With HSE06 ΔSCF on r2SCAN geometries, we obtain for a Ga atom (with a share of the trapped electrons; neighbours O at 1.91, 1.92 and 1.96 Å; nearest metal In at 2.80 Å; 1.59 Å from the defect) at an O vacancy with one H 3.3 Å away (charge -1; as H on metal; the missing O was bonded to 2 Ga and 1 Zn; the metals nearest to the vacant site are Ga at 1.6 Å, In at 2.0 Å, Ga at 2.2 Å, Zn at 3.3 Å and In at 3.7 Å) in amorphous InGaZnO_x (In/Ga/Zn molar ratio 10/1/1) (remark: not checked against measurements; a learned potential made the glass; it may ionize in a larger cell; metals trap two of the electrons, and in HSE06 such forms are almost never as stable as charge +1; includes a lasting rearrangement of the glass; without the cell's charged background, about 0.2 eV higher per unit of positive charge) a core-level Ga 2p binding-energy shift (relative to its element's mean in the defect-free film) of -0.71 eV. With r2SCAN ΔSCF, we obtain for a Ga atom (neighbours O at 1.86, 1.91, 2.10 and 2.22 Å; H at 1.55 Å; nearest metal Ga at 2.90 Å; 1.55 Å from the defect) at an O vacancy holding two H (charge +2; as one H on metal and a hydroxyl; the missing O was bonded to 2 In and 1 Ga; nearest metals Ga at 1.9 Å, In at 2.7 Å, Ga at 3.0 Å, Ga at 3.2 Å and In at 3.4 Å) in amorphous oxide of In and Ga in the atomic ratio 1:2 (remark: not checked against measurements; a learned potential made the glass; without the cell's charged background, about 0.2 eV higher per unit of positive charge) a core-level Ga 2p binding-energy shift (relative to its element's mean in the defect-free film) of 0.16 eV. Calculations on a Ga atom (neighbours O at 1.82, 1.86 and 1.93 Å; H at 1.55 Å; nearest metal Ga at 3.20 Å; 1.55 Å from the defect) at an O vacancy with one H 3.9 Å away (charge -1; as H on metal; the missing O was bonded to 2 Ga and 1 Zn; the metals nearest to the vacant site are Zn at 1.2 Å, Ga at 1.8 Å, Ga at 2.2 Å, Zn at 3.1 Å and Zn at 3.6 Å) in amorphous InGaZnO_x (In/Ga/Zn molar ratio 1/3/2) with HSE06 ΔSCF on r2SCAN geometries (remark: not checked against measurements; a learned potential made the glass; metals trap two of the electrons, and in HSE06 such forms are almost never as stable as charge +1; includes a lasting rearrangement of the glass; without the cell's charged background, about 0.2 eV higher per unit of positive charge) yield a core-level Ga 2p binding-energy shift (relative to its element's mean in the defect-free film) of -0.43 eV. With HSE06 ΔSCF on r2SCAN geometries, we obtain for the metal atom (of those within 4 Å) whose 1s level changes most at interstitial H (charge +1) in amorphous oxide of Ga and Zn in the atomic ratio 1:2 (remark: not checked against measurements; a learned potential made the glass; without the cell's charged background, about 0.2 eV higher per unit of positive charge; most sites include a lasting rearrangement of the glass) a core-level Ga 2p binding-energy shift (relative to its element's mean in the defect-free film, mean over 10 sites where that is Ga) of 0.21 eV, a core-level Ga 2p binding-energy shift (relative to its element's mean in the defect-free film, lowest of 10 sites where that is Ga) of -0.14 eV and a core-level Ga 2p binding-energy shift (relative to its element's mean in the defect-free film, highest of 10 sites where that is Ga) of 0.55 eV. Calculations on a Ga atom (neighbours O at 1.83, 1.84 and 1.89 Å; H at 1.55 Å; nearest metal Ga at 2.88 Å; 1.55 Å from the defect) at interstitial H (charge -1; as H on metal; nearest metals Ga at 1.5 Å, Ga at 2.5 Å, Ga at 2.8 Å, Ga at 3.0 Å and Ga at 3.1 Å) in amorphous Ga-Zn oxide (Ga:Zn = 2:1) with LAK ΔSCF on r2SCAN geometries (remark: not checked against measurements; a learned potential made the glass; usually not the lowest form at this charge; without the cell's charged background, about 0.2 eV higher per unit of positive charge) yield a core-level Ga 2p binding-energy shift (relative to its element's mean in the defect-free film) of -0.51 eV. With r2SCAN ΔSCF, we obtain for a Ga atom (neighbours O at 1.81, 1.81, 1.86 and 1.94 Å; nearest metal Zn at 3.11 Å; 3.5 Å from the defect) at an O vacancy (charge +2; the missing O was bonded to 1 In and 2 Ga; nearest metals In at 1.9 Å, Ga at 2.2 Å, Ga at 2.7 Å, Ga at 3.4 Å and Ga at 3.5 Å) in amorphous InGaZnO_x (In/Ga/Zn molar ratio 3/2/1) (remark: not checked against measurements; a learned potential made the glass; includes a lasting rearrangement of the glass; without the cell's charged background, about 0.2 eV higher per unit of positive charge) a core-level Ga 2p binding-energy shift (relative to its element's mean in the defect-free film) of -0.67 eV. Calculations on a Ga atom (neighbours O at 1.88, 1.91, 1.98 and 1.99 Å; H at 1.69 Å; nearest metal Ga at 2.89 Å; 1.69 Å from the defect) at an O vacancy with one H 4.3 Å away (charge -1; as H on metal; the missing O was bonded to 1 In and 2 Ga; the metals nearest to the vacant site are Ga at 1.6 Å, Ga at 1.7 Å, In at 1.8 Å, Ga at 2.7 Å and Ga at 4.2 Å) in amorphous oxide of In and Ga in the atomic ratio 1:1 with r2SCAN ΔSCF (remark: not checked against measurements; a learned potential made the glass; metals trap two of the electrons, and in HSE06 such forms are almost never as stable as charge +1; without the cell's charged background, about 0.2 eV higher per unit of positive charge) yield a core-level Ga 2p binding-energy shift (relative to its element's mean in the defect-free film) of -0.04 eV. With r2SCAN ΔSCF on HSE06 geometries, we obtain for a Ga atom (bonded to 2 O at 1.84 to 1.85 Å and 2 As at 2.42 to 2.46 Å; 1.9 Å from the defect's centre; 0.9 Å into the In0.5Ga0.5As from the interface) at an O vacancy (charge +2; at the interface) in a stack of Al2O3 on the cation-terminated In0.5Ga0.5As(001) surface (remark: atoms' shifts narrowly missed their lab check; one small model of the interface; the alloy is an ordered stand-in) a core-level Ga 2p binding-energy shift (relative to the mean line inside the In0.5Ga0.5As without the defect) of 0.02 eV. With PBEsol ΔSCF on HSE06 geometries, we obtain for a Ga atom (bonded to 3 N at 1.89 to 1.91 Å and 1 Cl at 2.40 Å; bonded to the added Cl; 1.2 Å into the GaN from the interface at the Ga face (0001) of GaN) at a Ga dangling bond (backed by three N) with added Cl (charge +2; at the interface at the Ga face (0001) of GaN) in a stack of Al2SiO5 on GaN(0001) (remark: atoms' shifts narrowly missed their lab check; one small model of the interface; includes a wider rearrangement of the stack; atoms move off their sites) a core-level Ga 2p binding-energy shift (relative to the mean line inside the GaN without the defect) of 1.18 eV, an initial-state part of the Ga 2p shift (relative to the mean line inside the GaN without the defect) of 1.16 eV and a final-state (screening) part of the Ga 2p shift (relative to the mean line inside the GaN without the defect) of 0.02 eV. With LAK ΔSCF on r2SCAN geometries, we obtain for a Ga atom (neighbours O at 1.82, 1.83, 1.85 and 1.85 Å; nearest metal Zn at 2.99 Å) in amorphous In-Ga-Zn oxide (In:Ga:Zn = 1:1:2) (defect-free, quenched sample 8) (remark: not checked against measurements; a learned potential made the glass) a core-level Ga 2p binding-energy shift (relative to its element's mean in the defect-free film) of -0.30 eV. With r2SCAN ΔSCF on HSE06 geometries, we obtain for a Ga atom (bonded to 3 N at 1.87 to 1.89 Å; 6.6 Å from the defect's centre; 1.0 Å into the GaN from the interface at the Ga face (0001) of GaN) at an O vacancy with added H (charge +3; 1.6 Å into the amorphous SiO2 from the interface at the Ga face (0001) of GaN) in a stack of SiO2 on the polar faces of GaN (remark: atoms' shifts narrowly missed their lab check; one small model of the interface; atoms move off their sites; the passivant doesn't stay bonded at the defect) a core-level Ga 2p binding-energy shift (relative to the mean line inside the GaN without the defect) of 1.85 eV. Calculations on a Ga atom (with a share of the trapped electrons; neighbours O at 1.88, 1.90 and 1.94 Å; nearest metal Ga at 2.55 Å; 1.68 Å from the defect) at an O vacancy (charge 0; the missing O was bonded to 2 In and 2 Ga; nearest metals Ga at 1.6 Å, Ga at 1.7 Å, In at 2.6 Å, In at 2.8 Å and Ga at 3.4 Å) in amorphous oxide of In and Ga in the atomic ratio 2:1 with r2SCAN ΔSCF (remark: not checked against measurements; a learned potential made the glass; includes a lasting rearrangement of the glass) yield a core-level Ga 2p binding-energy shift (relative to its element's mean in the defect-free film) of 0.08 eV.